Calculated properties

1. chalcopyrite silver gallium telluride: r²SCAN+rVV10 net moment 0.00 μB per atom
2. orthorhombic KIrO₃ (space group Cmcm): r2SCAN meta-GGA net moment 0.00 μB per atom
3. tetragonal BiPaO₄ (space group I4₁/amd): r2SCAN meta-GGA net moment 0.00 μB per atom
4. tetragonal lithium magnesium phosphate (space group I4̄): r2SCAN meta-GGA net moment 0.00 μB per atom
5. tetragonal CaAlSi (space group I4₁md): r2SCAN meta-GGA net moment 0.00 μB per atom
6. orthorhombic cesium selenocyanate (space group Pnma): r²SCAN+rVV10 net moment 0.00 μB per atom
7. tetragonal TlLa₅Te₈ (space group I4̄): r2SCAN meta-GGA net moment 0.00 μB per atom
8. tetragonal BaLa₂BeO₅ (space group I4/mcm): DFT (PBEsol) net moment 0.00 μB per atom
9. rhombohedral antimony triselenide (space group R3m): rev-vdW-DF2 net moment 0.00 μB per atom
10. hexagonal ThGaGe (space group P6̄m2): DFT (PBEsol) net moment 0.00 μB per atom
11. HfZr2Al (space group P4/mmm): DFT (PBE) net moment 0.00 μB per atom
12. tetragonal TiIn₃ (space group I4/mmm): r2SCAN meta-GGA net moment 0.00 μB per atom
13. gamma-tellurium dioxide: HSE06 hybrid DFT net moment 0.00 μB per atom
14. MgMnHf2N4 (space group I-4m2): r2SCAN meta-GGA net moment 0.56 μB per atom
15. tetragonal CeCo₂B₂C (space group I4/mmm): r2SCAN meta-GGA net moment 0.00 μB per atom
16. monoclinic GeSiON₂ (space group Cm): r2SCAN meta-GGA net moment 0.00 μB per atom
17. monoclinic BaNiP₂ (space group P2₁/c): r2SCAN meta-GGA net moment 0.00 μB per atom
18. MgCoH3 (space group Pm-3m): DFT (PBEsol) net moment 0.00 μB per atom
19. LiPbPO4 (space group Cc): DFT (PBEsol) net moment 0.00 μB per atom
20. monoclinic Cu₂BeF₆ (space group P2₁/c): r²SCAN+rVV10 net moment 0.00 μB per atom
21. trigonal ScZrPCl₂ (space group P3m1): r²SCAN+rVV10 net moment 0.00 μB per atom
22. CsNbSe3 (space group Cmc21): r²SCAN+rVV10 net moment 0.00 μB per atom
23. Sr3Zr2O7 (space group I4/mmm): r²SCAN+rVV10 net moment 0.00 μB per atom
24. orthorhombic Pb₂WO₄F₂ (space group Aea2): r2SCAN meta-GGA net moment 0.00 μB per atom
25. orthorhombic ruthenium diboride (space group Pmmn): r2SCAN meta-GGA net moment 0.00 μB per atom
26. cubic Hg₃Te₂Cl₂ (space group I2₁3): r²SCAN+rVV10 net moment 0.00 μB per atom
27. LiTi2S4 (space group C2/m): r2SCAN meta-GGA net moment 0.00 μB per atom
28. monoclinic Cs₄Sn₂Te₇ (space group C2/c): r²SCAN+rVV10 net moment 0.00 μB per atom
29. hexagonal WMo₃Te₆Se₂ (space group P6̄m2): r²SCAN+D4 net moment 0.00 μB per atom
30. Ca2PdBr6 (space group C2/m): r²SCAN+rVV10 net moment 0.00 μB per atom
31. cubic SnPoF₆ (space group Fm3̄m): r2SCAN meta-GGA net moment 0.00 μB per atom
32. monoclinic ZrICl (space group C2/m): r2SCAN meta-GGA net moment 0.00 μB per atom